stack of monoclinic HfO2(010) between TiN(001) electrodes, interface no. 2 by HSE06 (remark: one small model of the interface; this method failed its lab check) -> electron barrier from the Fermi level to the oxide's CBM 1.05 eV